We ran PBEsol+DMFT on NbCs₂Br₆ (space group C2/m, no. 12) and found that its maximum PM-phase persistent d-shell moment is 0.951 Bohr magnetons and its largest equal-time local magnetic moment of any d shell is 1.665 Bohr magnetons.
We ran LDA on C₉H₇N₅ (space group P1̄, no. 2) (at 4.5 GPa) (remark: doubtful) and found that its hole effective mass m_h* harmonically averaged over directions is 2.228 m₀.
When Ti₂Ca₂As₂OCl₂ (space group I4/mmm, no. 139) (+0.75% biaxial strain in the (001) plane) is calculated with PBEsol, the unit-cell edge length a is 4.158 Å, the unit cell dimension c is 19.52 Å, the D_calc is 4.061 g/cm^3, the average nearest-neighbour interatomic distance is 2.502 Å, the minimum first-shell distance around As is 2.715 Å and the first-shell As bond distance (max.) is 2.715 Å.
When ScFeC2 (space group Amm2) is calculated with LDA, the density of states N(E) averaged over approximately E_F ± 0.2 eV is 0.614 states/eV per atom, the average band velocity magnitude at E_F is 2.292 10⁵ m/s, the spin polarisation near the Fermi level is -19.46 %, the largest single-site spin moment (m_max) is 0.578 Bohr magnetons and the μ_orb of the most magnetic element is 0.019 Bohr magnetons.
We ran r2SCAN+rVV10 on ZnCu₂RuSc₄ (space group R3̄m, no. 166) (on the lattice of Sc4RuPd2Zn) and found that its density of states N(E) averaged over approximately E_F ± 0.2 eV is 0.636 states/eV per atom.
We ran SevenNet-l3i5 (machine-learned potential) on Ga₂La (space group Fd3̄m, no. 227) and found that its K_0 is 57 GPa.
When Zn₅BeS₄Te₂ (space group R3, no. 146) is calculated with r2SCAN0, the theoretical minimum direct band gap is 3.192 eV and the median optical transition energy is 7.550 eV.
We ran optB88-vdW on CuY₃Se₆ (space group P1̄, no. 2) and found that its density of states N(E) averaged over approximately E_F ± 0.2 eV is 0.238 states/eV per atom.